Calculations on Ca and Hf co-doped wurtzite GaN (12.5% and 12.5% of cation sites, respectively) (stress-free, Ga₃₆Ca₆Hf₆N₄₈ SQS supercell, one configuration, monodomain) with DFT-LDA (remark: the same calculation in r2SCAN+rVV10 missed its lab check) yield a piezoelectric charge coefficient (d33) of 9.3 pm/V, a piezoelectric charge coefficient (d31) of -3.9 pm/V, a piezoelectric charge coefficient (d15) of -4.0 pm/V and a clamped-film piezoelectric coefficient d33,f along c of 5.70 pm/V.